Simulation summary

compound; case; functional; remark; lattice thermal conductivity perpendicular to the c axis at 300 K [W/m-K]; c-axis lattice thermal conductivity κL at 300 K [W/m-K]
4H-CSi; Ni-on-Si substitution (NiSi), polytype 4H, Si h-site, defect charge -1, spin 2S = 3, no carrier-phonon scattering, N_def = 1×10²⁰ cm⁻³; r2SCAN + T-matrix and Boltzmann transport; "this method missed its lab check on dopants that give free carriers; the defect's scattering is probably a little low; leaves out scattering by the defect's spin or reorientation"; 229; 202